Calculated properties

* BiCrF6 in R-3: r2SCAN50 calculated E_gap 9.66 eV
* Ti4Si3Pt in #65, constrained to the Ti4Si3Ge lattice: r2SCAN mean nearest-neighbour distance 2.622 Å, average distance from the Pt site to its 12 nearest neighbors 2.782 Å
* cubic CsYbCl3, uniaxial strain ∥ [110]: +2.4%: HSE06 calculated E_gap 3.12 eV
* Sc2IrCu in Fm-3m, +1.6% biaxial strain in the (110) plane: r2SCAN DOS near E_F (about ±0.2 eV) 0.560 states/eV per atom, ⟨v_F⟩ 5.044 10⁵ m/s, strain-induced change in total energy 5.115 meV/atom, mean in-plane normal stress in the tension-positive convention 3.079 GPa
* W2VSi2Ge in #65: SG4 ΔH_f 0.00 eV/atom
* GeSi4C4Sn in I-4, +1.5% uniaxial strain along [001], other dimensions held: r2SCAN mean nearest-neighbour distance 1.989 Å, d_min(Si–first shell) 1.922 Å, largest Si–ligand distance in the first coordination shell 1.945 Å
* Li2YScI8 in #12: GW (G₀W₀@HSE06) calculated E_gap 4.04 eV
* Ti2PtAu in #123: PBEsol second-order elastic constant C13 152.5 GPa, second-order elastic constant C33 307.6 GPa, second-order elastic constant C44 113.1 GPa, orientationally averaged unscreened plasma frequency 5.745 eV, basal-plane Drude plasma energy ħω_p 5.638 eV, ħω_p,c 5.952 eV
* RbNaMgSe2 in #119: PBEsol+D3 average volume per atom 28.2 Å³ per atom
* SrPd2Zn in #166: MACE-MPA-0 (machine-learned potential) second-order elastic constant C44 16.02 GPa, VRH Poisson's ratio 0.295, longitudinal acoustic velocity (polycrystalline average) 3.497 km/s, shear sound speed (polycrystalline) 1.886 km/s, θ_D^el 222.6 K
* AgAl2S3I in Cm: TASK (remark: doubtful) m_h* (harmonic average over directions) 1.101 m_e
* LiGaSTe in #9: HSE06 mean interatomic distance between sulfur and its 4 nearest neighbouring atoms 2.380 Å